Compound & System & Theory & Remark & Result \\
\hline
a-SiO₂ with an OH site density of 4.1 sites/nm² & dicarbonyl(methylcyclopentadienyl)(nitrosyl)molybdenum adsorbed on a full inhibitor layer of (dimethylamino)trimethylsilane (bound by SiMe3(NMe2) + H* → SiC3H9* + C2H7N; 2.8 per nm²), 1.45 nm² surface unit cell, gas-phase pressure of 10 Pa & transition-state theory on optB88-vdW//r²SCAN+rVV10 & not checked against measurements; one patch of a glass that a learned potential made; the slab has a lower form; with estimated vibrations & base-10 logarithm of the equilibrium fractional coverage of the intact adsorbate at 250 °C, without reactions -7.4 \\
clean (111) surface of copper & reaction [C6H5O]* + HfCl4 → Cl* + [C6H5O]HfCl3 at a full inhibitor layer of phenol (bound by phenol → C6H5O* + ½ H2; 4.7 per nm²), less one molecule per cell,, in-plane cell area 1.48 nm² & optB88-vdW//r²SCAN+rVV10 & not checked against measurements & reaction energy including product desorption, relative to the separated reactants -0.37 eV \\
clean (110) surface of tungsten & reaction C6H5* + H2O → C6H6 + OH* at a full inhibitor layer of C6H6 (bound by C6H6 → C6H5* + ½ H2; 2.7 per nm²), in-plane cell area 1.48 nm² & RPBE//r²SCAN+rVV10 & r2SCAN+rVV10 missed its lab check on layers' densities and losses & saddle-point energy relative to the isolated reactants 0.60 eV; reaction energy with the products still adsorbed, referenced to the separated reactants 0.06 eV; reaction energy including product desorption, relative to the separated reactants -0.93 eV; energy of desorption of the volatile product -0.98 eV \\
Mo native oxide, modeled as a-MoO₃ with 4.1 OH/nm² & reaction C4H10O3P* + H2O → BuPO3H2 + OH* at a full inhibitor layer of butylphosphonic acid (bound by BuPO3H2 + OH* → PC4H10O3* + H2O; 3.4 per nm²), in-plane cell area 1.46 nm² & optB88-vdW//r²SCAN+rVV10 & r2SCAN+rVV10 missed its lab check on layers' densities and losses; one patch of a glass that a learned potential made & reaction energy including product desorption, relative to the separated reactants 1.27 eV \\
amorphous Si3N4 with 4.3 F and 4.3 NH per nm² & methoxo(methyl)bis(methylcyclopentadienyl)hafnium adsorbed, 1.16 nm² cell & r²SCAN+rVV10 & not checked against measurements; one patch of a glass that a learned potential made; the slab has a lower form & molecular adsorption energy (negative if bound) -1.03 eV \\
a-Al₂O₃ with an OH site density of 7.2 sites/nm² & diethylzinc adsorbed on a full inhibitor layer of (dimethylamino)trimethylsilane (bound by SiMe3(NMe2) + H* → SiC3H9* + C2H7N; 2.7 per nm²), in-plane cell area 1.11 nm² & transition-state theory on ωB97M-V//r²SCAN+rVV10 & not checked against measurements; one patch of a glass that a learned potential made; the slab has a lower form; with estimated vibrations & activation energy of non-dissociative desorption at 250 °C (Arrhenius) 0.70 eV; log10 of the molecular desorption rate constant in s⁻¹ at 150 °C 8.7; log10 of the molecular desorption rate constant in s⁻¹ at 250 °C 10.3; log10 of the molecular desorption rate constant in s⁻¹ at 350 °C 11.3 \\
clean TiN(100) & reaction Ru(EtCp)(NC4H4) → C11H12NRu* + H* (by C-H scission, on the surface's metal atoms; Ru(EtCp)(NC4H4) = (ethylcyclopentadienyl)(pyrrolyl)ruthenium) at a full inhibitor layer of acetylacetone (enol) (bound by Hacac → C5H7O2* + ½ H2; 3.4 per nm²), in-plane cell area 1.78 nm² & r²SCAN+rVV10 & not checked against measurements; from a constrained structure, not a true saddle; its electronic state is in doubt & activation barrier from the adsorbed state 4.78 eV \\
a-HfO₂ with an OH site density of 6.7 sites/nm² & tetrakis(ethylmethylamido)hafnium adsorbed on a full inhibitor layer of ethanol (bound by EtOH + OH* → C2H5O* + H2O; 5.9 per nm²), in-plane cell area 1.19 nm² & ωB97M-V//r²SCAN+rVV10 & not checked against measurements; crowded by its periodic images; one patch of a glass that a learned potential made & molecular adsorption energy (negative if bound) -1.08 eV \\
Cu₂O(100) slab with 5.6 bridge-bonded OH per nm² (native Cu oxide model) & reaction O-H* + MoO2(acac)2 → O-MoO(OH)(acac)2* (MoO2(acac)2 = bis(acetylacetonato)dioxomolybdenum), 1.43 nm² surface unit cell, gas-phase pressure of 10 Pa & transition-state theory on rev-vdW-DF2//r²SCAN+rVV10 & this method missed its lab check on sticking probabilities; a higher saddle may lie on the way; an unconfirmed saddle; crowded by its periodic images; from a constrained structure, not a true saddle; the product can fall back, so it assumes a further step that takes 1 s; with estimated vibrations & log10 of net reaction events per site per second at 150 °C, disregarding competing reactions -3.4; log10 of net reaction events per site per second at 250 °C, disregarding competing reactions -5.8; log10 of net reaction events per site per second at 350 °C, disregarding competing reactions -7.6; log10 of net reaction events per site per second at 450 °C, disregarding competing reactions -8.8 \\
wurtzite CoO(0001) with 5.7 bridging OH per nm² (a model of cobalt's native oxide) & reaction Ru(tmm)(CO)3 → C7H5O3Ru* + H* (by C-H scission, and then H2O leaves to the gas; Ru(tmm)(CO)3 = tricarbonyl(trimethylenemethane)ruthenium) at a full inhibitor layer of 3-hexyne (bound by hexyne + H* → C6H11*; 2.8 per nm²), 1.40 nm² cell & HSE06-D3(BJ)//r²SCAN+rVV10 & not checked against measurements; an unconfirmed saddle & saddle-point energy relative to the isolated reactants 2.52 eV; activation barrier from the adsorbed state 2.89 eV; inhibitor-induced shift in transition-state energy (inhibited minus uninhibited surface, each at its best site) 2.26 eV \\
H/Ru(0001) (θ = 1 ML, fcc hollows) & reaction Hf(NMe2)4 → Hf(NMe2)3* + NMe2* (Hf(NMe2)4 = tetrakis(dimethylamido)hafnium), in-plane cell area 1.01 nm² & rev-vdW-DF2//r²SCAN+rVV10 & not checked against measurements & reaction energy with the products still adsorbed, referenced to the separated reactants -0.41 eV \\
clean (111) surface of rhodium & reaction SiMe3(NMe2) → C5H14NSi* + H* (by C-H scission; SiMe3(NMe2) = (dimethylamino)trimethylsilane), in-plane cell area 0.99 nm² & optB88-vdW//r²SCAN+rVV10 & r2SCAN+rVV10 missed its lab check on barriers; its electronic state is in doubt; r2SCAN+rVV10's magnetism here may be an artefact & activation barrier from the adsorbed state 0.52 eV; saddle-point energy relative to the isolated reactants -0.74 eV \\